DFT results

compound	space group	case	functional	work function [eV]	lab value
La6PtAg5 (001)	#65	a half layer of Ag termination above 3 La	r2SCAN	3.50	-
CaYAgZn (001)	#99	Ca termination above Zn	r2SCAN	3.16	-
ScMgGa2 (110)	#123	a half layer of Ga termination above ScMg	r2SCAN	4.12	-
Ba2Nd2Cu2Ti2O11	P4/mmm	(112) surface, ending in Cu over O (out of TiO2), half a plane of Ba2O2, 2 O, TiO (out of TiO2) and Nd2O	r2SCAN	4.10	-
Nb4Fe2N (110)	#227	Nb3Fe2N termination above Fe	r2SCAN	3.78	-
CaMnFeP2 (001)	#119	Ca termination above P	r2SCAN	2.52	-
BaPt4Ge12	Im-3	(211) surface, ending in Ge over PtGe2 (out of Pt2Ge2) and Ge	r2SCAN	4.45	-
Sc2Mg2Ag2AuZn (001)	#115	AgZn termination above ScMg	r2SCAN	4.13	-
Zr3AuIn2 (100)	#123	a half layer of AuIn2 termination above 3 Zr	r2SCAN	3.98	-
DyCu2Ge2 (001)	#139	a half layer of Dy termination above Ge	r2SCAN	3.25	-
tantalum monoboride (110)	#63	Ta termination above Ta	r2SCAN	4.14	TaB (Cmcm): work function = 2.89 eV
Er-124 (Ba2ErCu4O8)	-	(010)-oriented surface, Ba termination above O	r2SCAN	2.16	-